| formula | symmetry | case | theory | remark | result |
|---|---|---|---|---|---|
| MgZrPd2 | P4/mmm | - | LAK | - | D(E) averaged from about 0.2 eV below to about 0.2 eV above EF 0.666 states/eV per atom; average Fermi velocity 4.661 10⁵ m/s; structural energy difference relative to the Fm-3m form 29.17 meV/atom |
| SnZn2GeN4 | No. 31 | (010) in-plane biaxial strain of +1.5% | HSE06 | - | lattice constant a 6.581 Å; b 5.660 Å; lattice parameter c 5.413 Å; density ρ 6.228 g cm⁻³; mean NN distance 1.939 Å; minimum distance from Zn to its nearest neighbors 2.043 Å |
| CuLa3GeS7 | No. 173 | - | r2SCAN | - | hole effective mass mh* harmonically averaged over directions 1.341 m₀ |
| C8H6Cl4 | P-1 | on the lattice of C8H6Br4 | LDA | doubtful | hole effective mass mh* harmonically averaged over directions 4.250 m₀ |
| Sn2CaS3 | No. 164 | - | WC | - | stiffness matrix element C13 48.07 GPa; stiffness matrix element C33 94.98 GPa; stiffness matrix element C44 51.41 GPa; Poisson's ratio from the Hill-averaged bulk and shear moduli 0.266; vL (polycrystal) 5.009 km/s; S-wave velocity of the polycrystalline material 2.828 km/s |
| IrPt4Ni3Si4 | Pm | - | SevenNet-0 (machine-learned potential) | without LO-TO splitting | highest-frequency Γ mode without LO–TO splitting 382 1/cm |
| Co3GeTe4 | No. 121 | ferromagnetic order | r2SCAN | - | D(E) averaged from about 0.4 eV below to about 0.4 eV above EF 0.592 states/eV per atom; spin polarisation near the Fermi level -78.96 %; largest local spin magnetic moment μ_spin 2.152 μB |
| GaRuMnNb | No. 216 | - | LDA | - | formation enthalpy -0.29 eV per atom |
| Sn2La2O5Se2 | No. 139 | - | B3PW91 | - | calculated Eg^dir 1.065 eV; median of the optical transition energies 6.806 eV |
| Sn2PbSe3 | No. 164 | - | mBEEF | - | formation enthalpy -0.38 eV per atom |
| Zn5Ir4 | No. 139 | - | PET-OMat-S (machine-learned potential) | - | formation enthalpy -0.01 eV per atom |
| Co6NiTa2V2 | P3m1 | -4.5% biaxial strain in the (0001) plane | r2SCAN+rVV10 | - | cell volume per atom 11.5 Å³/atom |
| CuV | No. 123 | - | PBEsol | - | D(E) averaged from about 0.2 eV below to about 0.2 eV above EF 1.135 states/eV per atom; average Fermi velocity 3.976 10⁵ m/s; GH 47.41 GPa; E_VRH 131.2 GPa; stiffness matrix element C11 330.0 GPa; stiffness matrix element C12 66.55 GPa |
| InGa2TeSe2 | - | sheet, +3% uniaxial strain in its plane, at right angles to a shortest lattice vector | SCAN | - | effective mass of electrons 0.17 m₀ |
| Au2Ba4SbP | No. 10 | same cell size and shape as Ba4Au2AsP | PET-OMat-S+D3(BJ) (machine-learned potential) | - | K0 30 GPa |
| Al8CoTa2Ti | No. 25 | - | PBEsol | - | formation enthalpy -0.28 eV per atom |
| MnGaNO | Pca21 | - | r2SCAN | not the ground state | hole effective mass mh* harmonically averaged over directions 0.600 m₀; largest local spin magnetic moment μ_spin 4.451 μB; median of the optical transition energies 7.188 eV |
| Ir2Si | No. 225 | - | HSE06 | doubtful: it includes the strain energy of another functional's geometry | formation enthalpy -0.61 eV per atom |
| Pb4MgSe4Te | No. 107 | - | r2SCAN | - | hole effective mass mh* harmonically averaged over directions 0.198 m₀ |
| PbNiF6 | No. 148 | - | LDA+U | - | largest local spin magnetic moment μ_spin 1.819 μB |
| Cu3CS4 | No. 121 | +1% uniaxial strain parallel to [001] | r2SCAN | - | lattice constant a 5.007 Å; lattice parameter c 9.812 Å; density ρ 4.467 g cm⁻³; mean NN distance 2.014 Å; minimum distance from S to its nearest neighbors 1.862 Å; distance from S to its farthest first-shell neighbor 1.862 Å |
| AlGaIn5Sb7 | No. 160 | - | PBEsol | - | formation enthalpy 0.01 eV per atom |
| LiTaTe2 | P63/mmc | - | PET-MAD-S 1.6 (machine-learned potential) | without LO-TO splitting | highest-frequency Γ mode without LO–TO splitting 270 1/cm |
| ZrTeS4 | P2/m | - | rev-vdW-DF2 | - | K0 34 GPa |